First-principles data

LaRhNiSnSb [P4/nmm, tetragonal]; DFT-PBEsol; elastic constant C44 61.59 GPa; Poisson's ratio (Hill average) 0.312; longitudinal speed of sound in a polycrystal 4.572 km/s; transverse speed of sound in a polycrystal 2.389 km/s; elastic Debye temperature 292.6 K
(001) BaPtGe surface [P2_13, cubic], film thickness 6.7 Å; PET-OMAD-S (machine-learned potential); surface energy 0.88 J/m²
(010) Pb3S2Se surface [C2/c, monoclinic], film thickness 19.0 Å; sX-LDA; calculated band gap 0.34 eV
V3S4 [C2/m], (110) surface, 12.2 Å film; DFT-r2SCAN (remark: not the ground state; doubtful); work function 4.96 eV
Sc2InN [P63/mmc], (10-10) surface, 8.4 Å film; DFT-HSE06; density of states within about 0.2 eV of the Fermi level 0.584 states/eV per atom
Mg2Ag5Cu [Pbam, orthorhombic], point defect Au_Mg, 1 out of 8; DFT-r2SCAN; substitution energy 0.23 eV
(110) TaNi2Al3 surface [P4/mmm, tetragonal], film thickness 8.1 Å; WC; work function 4.35 eV
WMo2SSe5 [Cm, monoclinic]; TASK (remark: doubtful); mean electron mass 0.63 electron masses
CsCd4P3 [P4/mmm], neutral P vacancy (4-fold site), 32-atom cell, from the pure elements; PET-OMat-S (machine-learned potential); defect formation energy 1.06 eV
Ti6MoFe [I4/mmm, tetragonal], point defect Nb_Mo, 1 out of 4; r2SCAN+SOC (remark: doubtful: it includes the strain energy of another functional's geometry); substitution energy 0.81 eV
(100) Pt5Ag6 surface [C2/m, monoclinic], film thickness 9.1 Å; DFT-PBEsol; density of states within about 0.2 eV of the Fermi level 0.793 states/eV per atom
wurtzite AlN, point defect Mn_Al, 1 out of 36; HSE12s; calculated widest gap near the Fermi level 2.675 eV; calculated gap between filled and empty levels 2.118 eV; net spin moment of the cell 4 μB; largest spin moment on one atom 3.513 μB [observed: undoped AlN (wurtzite, P63mc): band gap = 6.2 eV (300 K, direct)]
Ta4MoSi3C8 [P3m1], neutral C vacancy (site 4 of 8), 48-atom cell; DFT-PBEsol; density of states within about 0.4 eV of the Fermi level 0.413 states/eV per atom
(10-11) Rh3Sn4 surface [R-3m, rhombohedral], film thickness 10.5 Å; DFT-HSE06 (remark: doubtful: it includes the strain energy of another functional's geometry); surface energy 1.02 J/m²
Ga4NAs2Sb [I-42m]; DFT-PBEsol; shear modulus (Hill average) 46.14 GPa; Young's modulus (Hill average) 116.3 GPa; elastic constant C11 125.0 GPa; elastic constant C12 58.58 GPa; elastic constant C13 61.53 GPa
Cu2HgSiSe2Te2 [C2, monoclinic]; rVV10; calculated gap between filled and empty levels 0.093 eV